At the DFT-PBEsol level, Nb4Al (Fmmm) (-0.75% uniaxial strain along [001]) shows a D(E) averaged from about 0.2 eV below to about 0.2 eV above EF of 0.984 states/eV per atom, an elastic strain energy of 0.526 meV/atom and a uniaxial stress (tension positive) of -1.289 GPa.
At the DFT (r2SCAN) level, Ti2CoCu (P4/mmm) (remark: doubtful) shows a D(E) averaged from about 0.2 eV below to about 0.2 eV above EF of 0.620 states/eV per atom, a mean Fermi velocity ⟨vF⟩ of 3.297 10⁵ m/s and a maximum local spin moment of 1.529 μ_B.
At the optB88-vdW level, Mn2B (I4/mcm) (at 2 GPa) shows a D(E) averaged from about 0.2 eV below to about 0.2 eV above EF of 0.817 states/eV per atom.
At the DFT (r2SCAN) level, SrVSb2 (R-3m) (on the lattice of SrZrSb2) shows a D(E) averaged from about 0.2 eV below to about 0.2 eV above EF of 0.618 states/eV per atom, a mean Fermi velocity ⟨vF⟩ of 3.437 10⁵ m/s, a degree of spin polarisation around EF of 50.80 % and a maximum local spin moment of 1.950 μ_B.
According to rev-vdW-DF2, V2B (I4/mcm) has a D(E) averaged from about 0.2 eV below to about 0.2 eV above EF of 0.630 states/eV per atom.
At the DFT (r2SCAN) level, BaSnBi2 (Cmcm) (remark: doubtful) shows a D(E) averaged from about 0.2 eV below to about 0.2 eV above EF of 0.399 states/eV per atom.
According to DFT-PBEsol, ZrRhPdCo (Pmmm) has a D(E) averaged from about 0.2 eV below to about 0.2 eV above EF of 0.880 states/eV per atom, a mean Fermi velocity ⟨vF⟩ of 3.016 10⁵ m/s, a degree of spin polarisation around EF of -56.53 %, a VRH shear modulus G of 98.32 GPa, a VRH Young's modulus of 253.6 GPa and a maximum local spin moment of 1.298 μ_B.
At the DFT (LDA) level, SbInPAs (R3m) shows a D(E) averaged from about 0.2 eV below to about 0.2 eV above EF of 0.170 states/eV per atom and a mean Fermi velocity ⟨vF⟩ of 3.981 10⁵ m/s.